{"formula": "monoclinic AlRb5O4", "sg": "P2_1/c", "xc": "DFT-r2SCAN", "net magnetic moment [μB/atom]": 0.00}
{"formula": "AgCuMgGeTe4", "sg": "I-4", "xc": "r2SCAN+rVV10", "net magnetic moment [μB/atom]": 0.00}
{"formula": "orthorhombic W2Bi2O9", "sg": "Pbcn", "xc": "DFT-r2SCAN", "net magnetic moment [μB/atom]": 0.00}
{"formula": "tetragonal ScYLi2C2", "sg": "P-4m2", "xc": "DFT-r2SCAN", "net magnetic moment [μB/atom]": 0.00}
{"formula": "tetragonal Ac4La3Te8", "sg": "I4/mmm", "xc": "r2SCAN+rVV10", "net magnetic moment [μB/atom]": 0.00}
{"formula": "rhombohedral SnSc2Te3Se", "sg": "R3m", "xc": "DFT-r2SCAN", "net magnetic moment [μB/atom]": 0.00}
{"formula": "triclinic Bi3As5O12", "sg": "P1", "xc": "r2SCAN+D4", "net magnetic moment [μB/atom]": 0.00}
{"formula": "monoclinic Pb2BaSi3O9", "sg": "C2/c", "xc": "DFT-r2SCAN", "net magnetic moment [μB/atom]": 0.00}
{"formula": "trigonal Ag4Li2Te3", "sg": "P3m1", "xc": "r2SCAN+D4", "net magnetic moment [μB/atom]": 0.00}
{"formula": "tetragonal Ti3Se", "sg": "I-4", "xc": "DFT-PBEsol", "net magnetic moment [μB/atom]": 0.00}
{"formula": "rhombohedral VTiO3", "sg": "R3c", "xc": "DFT-r2SCAN", "net magnetic moment [μB/atom]": 0.00}
{"formula": "orthorhombic ZrTb3S6", "sg": "Pnnm", "xc": "r2SCAN+rVV10", "remark": "4f moments left out", "net magnetic moment [μB/atom]": 0.00}
{"formula": "CuAu-ordered GaAs0.5P0.5", "xc": "DFT-HSE06", "net magnetic moment [μB/atom]": 0.00}
{"formula": "orthorhombic MgGe2O5", "sg": "Pmma", "xc": "DFT-HSE06", "net magnetic moment [μB/atom]": 0.00}
{"formula": "Fe2RuTe6", "sg": "P-31m", "xc": "DFT-PBEsol", "net magnetic moment [μB/atom]": 0.00}
{"formula": "MnP-type IrSi", "sg": "Pnma", "xc": "DFT-PBEsol", "net magnetic moment [μB/atom]": 0.00}
{"formula": "Hg3Mo8Se16", "sg": "R-3m", "xc": "r2SCAN+rVV10", "net magnetic moment [μB/atom]": 0.00}
{"formula": "trigonal Na5K2F", "sg": "P-3m1", "xc": "DFT-r2SCAN", "net magnetic moment [μB/atom]": 0.00}
{"formula": "CuMn2Te3", "sg": "Imm2", "xc": "DFT-r2SCAN", "net magnetic moment [μB/atom]": 1.50}
{"formula": "tetragonal ordered In0.5Al0.5Se", "sg": "I4/mcm", "xc": "r2SCAN+rVV10", "net magnetic moment [μB/atom]": 0.00}
{"formula": "Mg2Sn3O8", "sg": "P63mc", "xc": "DFT-HSE06", "net magnetic moment [μB/atom]": 0.00}
{"formula": "cubic ordered Cd0.25Zn0.75S", "sg": "P-43m", "xc": "DFT-r2SCAN", "net magnetic moment [μB/atom]": 0.00}
{"formula": "monoclinic ordered Rb0.5K0.5Sn0.5Si1.5As3", "sg": "C2/c", "xc": "DFT-r2SCAN", "net magnetic moment [μB/atom]": 0.00}
{"formula": "orthorhombic Nb2LaO6", "sg": "Pmma", "xc": "DFT-r2SCAN", "remark": "the magnetic order is undecided", "net magnetic moment [μB/atom]": 0.05}